DFT results

ωB97M-V/SMD//B3LYP-D4 run on the first intermediate in the aqueous cleavage of the Al-N bond of Al(OH)2(H2O)-NHAl(OH)2(H2O) (a cluster model of AlN) by two HF, 3 further explicit waters, etchant at 1 mol/L, its parts already together, a path on which the metal first binds the new group; at this point: with the bond whole and a new group other than water on the metal finished: Wiberg bond order (WBO) of the aluminum–nitrogen bond to the leaving group = 0.44, intrinsic atomic orbital partial charge on the central aluminum atom = 1.54 e, IAO charge on the leaving N = -1.06 e, bond order (Wiberg) of the new Al–F linkage = 0.54
r2SCAN on r2SCAN+rVV10 geometries run on hydroxylated monoclinic HfO2(-111), with 2.3 terminal OH and 2.3 bridging OH per nm², intact adsorbed HCl, coverage 0.76 per nm² (remark: at best metastable, as a reacted form is lower) finished: adsorbate-induced vacuum level shift relative to the adsorbate-free surface = 0.04 eV